DFT results

crystal  symmetry  case  theory  remark  defect formation energy [eV]
Hf2Pd9Sn  P4/mmm  neutral Pd-on-Hf antisite, 24-atom cell, from the pure elements  PBEsol  -  3.73
In5Se8  I-4m2  neutral In_Se center (3-fold site), supercell of 26 atoms, under selenium-rich conditions  SevenNet-l3i5 (machine-learned potential)  doubtful: it relaxed to a cell whose proportions differ from the given one's by over 8%  0.97